Calculated properties

formula, symmetry, method, wavelength (dip in reflectance) [nm], reflectance (dip in reflectance) [%]
hexagonal Al₂Zn₃Sr, P6/mmm, r²SCAN, 580, 65
tetragonal PtIr₃La₂Si₄, P4̄m2, r²SCAN, 450, 36
MnRh5Ir2, I4/mmm, r²SCAN, 450, 71
monoclinic Sn₃AgCa, Cm, r²SCAN, 550, 57